When cubic YCo [Pm3̄m, #221] is calculated with DFT (r2SCAN), the density is 6.30 g/cm³, the energy above competing phases is 26 meV/atom, the cohesive energy is 4.51 eV/atom and the states at Fermi level is 0.42 per eV per atom.